DFT results

HSE gives Ti2MoRu (Fm-3m) an electronic density of states near the Fermi level (within about 0.2 eV) of 0.753 states/eV per atom and a mean carrier speed at the Fermi energy of 5.889 10⁵ m/s.